Computed values

We ran r2SCAN on orthorhombic Hf2SSeTe2 [Pmm2] and found that its longest distance from Se to its first shell of neighbours is 2.799 Å.
We ran HSE06 on CuBSSe [Cc] (+0.8% biaxial strain in the (100) plane) and found that its longest distance from Se to its first shell of neighbours is 2.083 Å and its strain normal to the (100) plane is -0.487 %.
We ran HSE06 on orthorhombic ordered MgSe0.125Te0.875 [Fmm2] (+1.5% biaxial strain in the (100) plane) and found that its longest distance from Se to its first shell of neighbours is 2.627 Å and its strain normal to the (100) plane is -1.270 %.
When monoclinic Cd8Mg2S6TeSe3 [Pm] (at 6 GPa) is calculated with r2SCAN, the longest distance from Se to its first shell of neighbours is 2.595 Å and the change in volume is -8.590 %.
When monoclinic PbGe3SSe3 [Cm] (-2.25% uniaxial strain along [010]) is calculated with HSE06, the longest distance from Se to its first shell of neighbours is 3.430 Å and the mean transverse strain is 1.055 %.
We ran r2SCAN on monoclinic NbYSe4 [C2/c] (+1.5% biaxial strain in the (100) plane) and found that its longest distance from Se to its first shell of neighbours is 3.025 Å and its strain normal to the (100) plane is -1.202 %.
When triclinic C26H18Se2 [P-1] is calculated with r2SCAN+D3(BJ), the longest distance from Se to its first shell of neighbours is 1.937 Å.
We ran HSE06+D3 on orthorhombic SeOH2 [Pca21] (at 3 GPa) and found that its longest distance from Se to its first shell of neighbours is 1.481 Å and its change in volume is -18.23 %.
When monoclinic ordered Al1.5Ga0.5Se3 [Cm] (+3% biaxial strain in the (001) plane) is calculated with HSE06, the longest distance from Se to its first shell of neighbours is 2.481 Å and the strain normal to the (001) plane is -1.267 %.
When orthorhombic CdAg2SiSe2Te2 [Fmm2] (+2% biaxial strain in the (001) plane) is calculated with HSE06, the longest distance from Se to its first shell of neighbours is 2.806 Å and the strain normal to the (001) plane is -2.632 %.
We ran PBEsol on monoclinic AsSbSeTe2 [C2] (at 4 GPa) and found that its longest distance from Se to its first shell of neighbours is 2.698 Å and its change in volume is -11.22 %.
We ran HSE06 on triclinic GaInZnSe3Te [P1] (+2.4% uniaxial strain along [100]) and found that its longest distance from Se to its first shell of neighbours is 2.618 Å and its mean transverse strain is -0.738 %.
When CoSe2 [C2/m] (at 3 GPa) is calculated with r2SCAN, the longest distance from Se to its first shell of neighbours is 2.550 Å and the change in volume is -2.780 %.
When monoclinic Cu3TlSe2 [C2/m] (-1.5% biaxial strain in the (001) plane) is calculated with HSE06, the longest distance from Se to its first shell of neighbours is 2.731 Å and the strain normal to the (001) plane is 1.948 %.
When monoclinic ordered Hf0.25Ti0.75Se2 [C2/m] (at 1 GPa) is calculated with r2SCAN, the longest distance from Se to its first shell of neighbours is 2.676 Å and the change in volume is -1.603 %.
We ran r2SCAN+rVV10 on monoclinic ordered Sn0.5Ge0.5Se [Pm] (+0.75% uniaxial strain along [010]) and found that its longest distance from Se to its first shell of neighbours is 2.783 Å and its mean transverse strain is -0.328 %.
When orthorhombic Cd4PbSe5 [Imm2] (-3% uniaxial strain along [001]) is calculated with HSE06, the longest distance from Se to its first shell of neighbours is 2.988 Å and the mean transverse strain is 1.278 %.
We ran PBEsol on triclinic PbAg2CaSSe3 [P1] (at 0.5 GPa) and found that its longest distance from Se to its first shell of neighbours is 3.212 Å and its change in volume is -1.410 %.
We ran HSE06+D3 on monoclinic C8H6Se2 [P21/c] (at 3 GPa) and found that its longest distance from Se to its first shell of neighbours is 1.865 Å and its change in volume is -16.90 %.
We ran r2SCAN on monoclinic Sn3Se4 [C2/m] (-1% biaxial strain in the (001) plane) and found that its longest distance from Se to its first shell of neighbours is 3.024 Å and its strain normal to the (001) plane is 1.104 %.
We ran r2SCAN+D3(BJ) on monoclinic ReMo2S4Se2 [Cm] (-0.75% biaxial strain in the (001) plane) and found that its longest distance from Se to its first shell of neighbours is 2.534 Å and its strain normal to the (001) plane is 0.258 %.
We ran r2SCAN on orthorhombic ordered SnSe0.75Te0.25 [Cmmm] (+1.2% biaxial strain in the (010) plane) and found that its longest distance from Se to its first shell of neighbours is 3.091 Å and its strain normal to the (010) plane is -0.130 %.
We ran r2SCAN on triclinic Mg2Cd8SeSTe8 [P1] (at 1.5 GPa) and found that its longest distance from Se to its first shell of neighbours is 2.688 Å and its change in volume is -3.245 %.
We ran r2SCAN on LuNbSe4 [C2/c] (+1% biaxial strain in the (001) plane) and found that its longest distance from Se to its first shell of neighbours is 2.996 Å and its strain normal to the (001) plane is -0.793 %.